Zn3CrN4 in Pmn21 by DFT-HSE06 => calculated least direct gap 2.56 eV
Ga3 La1 O7 Sr1 in Cmm2, no. 35 by DFT-HSE06 => calculated least direct gap 5.04 eV